First-principles data

DFT (PBEsol) gives the (11-20) surface of CdSn2As2 [R-3m] (4.0 Å film) a work function of 4.47 eV.
HSE06+D3(BJ) predicts that hexagonal S8Ta2VW [P-6m2, hexagonal] has a spin polarization near EF of -31.76 % and a maximum site-projected spin moment of 1.081 Bohr magnetons.
DFT (PBEsol) gives Al_Ti (q = 0) (next to 6 Al, 1 Pt and 7 Ru) in rhombohedral Al3PtRu4Ti2 [R3m, rhombohedral] (30 atoms per supercell, pure elements as reference) a defect formation energy of 0.36 eV.
hybrid DFT (HSE06) predicts that Cd2HgS2Te [I-4m2] has a theoretical electronic band gap of 0.97 eV.
hybrid DFT (HSE06) gives tetragonal CS3Sc4 [I4/mmm, tetragonal] a theoretical electronic band gap of 0.00 eV.
PET-OMat-S (machine-learned potential) gives SrCa5Zn6 [Cmmm] a Hill-averaged shear modulus GH of 20.07 GPa, a VRH-averaged elastic modulus E of 49.05 GPa, a Poisson's ratio (Voigt–Reuss–Hill average) of 0.222, a longitudinal wave velocity of the polycrystalline aggregate of 3.930 km s⁻¹, a transverse elastic wave velocity in the polycrystal of 2.349 km s⁻¹ and a Debye temperature derived from elastic moduli of 261.6 K.
DFT (PBEsol) predicts that a (100) slab of tetragonal MgNiPt2 [I4/mmm, tetragonal] (film 5.9 angstroms in thickness) has a net magnetization of 0.17 μ_B/atom.
r²SCAN+rVV10 gives trigonal AuNi2Sn2 [P3m1, trigonal] a formation enthalpy of -0.18 eV/atom.
optB88-vdW predicts that orthorhombic S4SnZr [Imma, orthorhombic] (remark: doubtful: the gap is so narrow that the bands may be inverted) has an effective mass of electrons of 0.19 m_0.
HSEsol predicts that a (100) slab of tetragonal Ag2Zr [I4/mmm, tetragonal] (film 7.0 angstroms in thickness) has an electronic density of states near the Fermi level (within about 0.2 eV) of 0.530 states/eV per atom.
vdW-DF3-opt1 gives S substituting for C in La2Ru2CGe2 [C2/m] (1 in 4) (remark: doubtful: it includes the strain energy of another functional's geometry) an energy of substitution of -1.67 eV.
DFT (PBEsol) gives monoclinic Ca2Hf3O8 [C2/m, monoclinic] (remark: without LO-TO splitting) a top zone-centre optical mode of 650 cm⁻¹.
DFT (r2SCAN) gives a (010) slab of monoclinic ordered Cd0.75Hg0.25S0.75Se0.25 [Cm, monoclinic] (film 4.2 angstroms in thickness) a surface energy γ of 0.30 J/m2.
PET-OMat-S (machine-learned potential) predicts that V_C (q = 0) (next to 2 C) in orthorhombic C3GeSi8 [Pmm2, orthorhombic] (48 atoms per supercell, pure elements as reference) has a defect formation energy of 0.81 eV.
hybrid DFT (HSE06) gives a (010) slab of monoclinic CoGaZr2 [P2_1/m, monoclinic] (film 7.5 angstroms in thickness) (remark: doubtful: it includes the strain energy of another functional's geometry) a surface energy γ of 1.84 J/m2.
DFT (PBEsol) gives Cu2HfAs2 [P-3m1] an electronic density of states near the Fermi level (within about 0.4 eV) of 0.209 states/eV per atom.
BEEF-vdW predicts that a (001) slab of trirutile O6V2W (film 4.3 angstroms in thickness) has an electronic density of states near the Fermi level (within about 0.2 eV) of 0.406 states/eV per atom, a spin polarization near EF of 67.13 % and a maximum site-projected spin moment of 1.640 Bohr magnetons.
r²SCAN+D3(BJ)-ATM+SOC gives a (101) slab of tetragonal PSnSr4 [P4/mmm, tetragonal] (film 4.4 angstroms in thickness) a theoretical electronic band gap of 0.00 eV.
DFT (PBEsol) gives a neutral Ag vacancy (site 1 of 3) in MgAg3 [C2/m] (32-atom cell, Ag-rich) a defect formation energy of 0.99 eV.
DFT (LDA) predicts that the (010) surface of InAl3P4 [Cm] (3.9 Å film) has a conduction band minimum below the vacuum level of 3.93 eV.
hybrid DFT (HSE06) predicts that W substituting for Hf in HfPdSi [Pnma] (12.5% W) has a theoretical occupied-unoccupied gap of 0.000 eV.
MS-PBEl predicts that Au substituting for Co in LaCo [R-3m] (1 in 14) (remark: doubtful: it includes the strain energy of another functional's geometry) has an energy of substitution of -0.97 eV.
hybrid DFT (HSE06) predicts that a (110) slab of cubic HfIrSn [F-43m, cubic] (film 4.5 angstroms in thickness) has an electronic density of states near the Fermi level (within about 0.2 eV) of 0.999 states/eV per atom.
DFT (r2SCAN) predicts that P_O (2-fold site) in orthorhombic BaCl2O8 [Fddd, orthorhombic] (substituted fraction x = 1/32) has a M_tot per cell of 1 Bohr magnetons and a maximum site-projected spin moment of 0.369 Bohr magnetons.